Task: estimate the rev-vdW-DF2 result for the band of the symmetric Si-H stretch of SiH3 bonded to Ge (2 modes per cell) at the reacting site after the step Si2H6(g) → SiH3* + SiH3* (at neighbouring atoms of two dimers in one row (bare Ge and bare Ge)) on Si(001)-(2×1) slab with the remaining surface sites passivated by hydrogen (2.4 nm² cell) (remark: the product may have lower forms).
Answer: mean bond distance of the stretching bonds 1.496 Å